First-principles data

According to r2SCAN, AlNbO4 (space group Pnc2, no. 30) has an electronic contribution to the dielectric constant of 4.68, a phonon contribution to the static permittivity of 18.1, a n of 2.16, a birefringence magnitude of 0.139, a reflectance R (hν < Eg) of 0.135 and an optical polarizability of 7.96 Å³ per formula unit.
According to r2SCAN, CuMg2GaS4 (space group I-42m, no. 121) (temp. 300 K) has a κL ∥ a (within one 100 nm grain) of 3.7 W/(m K), a b-axis κph within one 100 nm crystallite of 3.7 W/(m K) and a κL ∥ c (within one 100 nm grain) of 2.6 W/(m K).
At the HSE06 level, SrWN3 (space group P1, no. 1) shows an electronic contribution to the dielectric constant of 6.58, a n of 2.57, a birefringence magnitude of 0.461, a reflectance R (hν < Eg) of 0.193 and an optical polarizability of 11.2 Å³ per formula unit.
According to r2SCAN, AgMgVO4 (space group I-4, no. 82) has a maximum TSM electromechanical coupling k² of 5.0 %, a highest e31,f under substrate clamping of 0.33 C/m² and a maximum piezoelectric energy-harvesting figure of merit (FOM) of 1.7 GPa.
According to r2SCAN+U and HSE06, NiNbO4 (space group I4_1md, no. 109) has an elastic constant C11 of 350 GPa, an elastic constant C12 of 25.2 GPa, an elastic constant C13 of 137 GPa, an elastic constant C33 of 380 GPa, an elastic constant C44 of 95.1 GPa and an elastic constant C66 of 33.9 GPa.
At the r2SCAN level, Co3S4 (space group Fd-3m) (at 300 K) shows a frequency at 50% cumulative lattice thermal conductivity of 78 cm^-1 and a frequency at 90% cumulative lattice thermal conductivity of 183 cm^-1.
According to r2SCAN+rVV10 and r2SCAN, demicheleite-(Br) (BiSBr) (space group Pnma) has an average energy of the polar longitudinal-optic modes of 18 meV.
At the r2SCAN+U level, SrCr2SnO6 (space group R3, no. 146) (temp. 600 K) shows a frequency at 50% cumulative lattice thermal conductivity of 63 cm^-1 and a frequency at 90% cumulative lattice thermal conductivity of 135 cm^-1.
At the r2SCAN+rVV10 level, botallackite (Cu2(OH)3Cl) shows a square root of the a-axis mean-square displacement of Cu at 298 K of 0.091 angstrom, a square root of the b-axis mean-square displacement of Cu at 298 K of 0.082 angstrom, a root mean square atomic displacement (Cu, ∥ c, 298 K) of 0.122 angstrom, a square root of the a-axis mean-square displacement of O at 298 K of 0.100 angstrom, a square root of the b-axis mean-square displacement of O at 298 K of 0.091 angstrom and a root mean square atomic displacement (O, ∥ c, 298 K) of 0.111 angstrom.
According to r2SCAN, SrCuP (space group P6_3/mmc, no. 194) has a cell volume per atom of 21 Å³/atom.
According to HSE06, YScCr2O6 (space group R3, no. 146) has an electronic contribution to the dielectric constant of 4.59, a n of 2.14, a birefringence magnitude of 0.043, a reflectance R (hν < Eg) of 0.132 and an optical polarizability of 14.2 Å³ per formula unit.
At the r2SCAN+U level, Ba5Sm8Mn4O21 (space group I4/m) (at 600 K) shows a lattice thermal conductivity (κl) along [100] of 1.3 W/(m K), a lattice contribution to the b-axis thermal conductivity of 1.3 W/(m K) and a c-axis lattice thermal conductivity of 1.6 W/(m K).
At the r2SCAN + spin-orbit coupling level, hole transport in Sr2MgWN4 (space group Pmmn, no. 59) shows a maximum PF/τ at 300 K of 20 ×10¹⁰ W/(m K² s), a maximum PF/τ at 600 K of 40 ×10¹⁰ W/(m K² s) and a maximum PF/τ at 900 K of 48 ×10¹⁰ W/(m K² s).
According to r2SCAN, La2CuSb4 (space group P-4m2, no. 115) has a Drude plasma frequency of 4.6 eV, a ⟨v_F²⟩^(1/2) of 0.80 ×10⁶ m/s, an electronic density of states N(EF) for both spin directions of 0.36 per eV per atom, an electron-phonon coupling strength of 0.39, an electron–phonon transport coupling constant λtr of 0.61 and a median phonon energy weighted by α_tr²F(ω)/ω of 9.4 meV.
At the PBEsol + spin-orbit coupling level, half-Heusler MgAuSn shows a phonon cutoff energy of 28 meV.
At the r2SCAN level, LuCu2Si2 (space group I4/mmm, no. 139) shows an average vibrational frequency of the lutetium atoms of 99 cm^-1, an average vibrational frequency of the copper atoms of 161 cm^-1 and an average vibrational frequency of the silicon atoms of 327 cm^-1.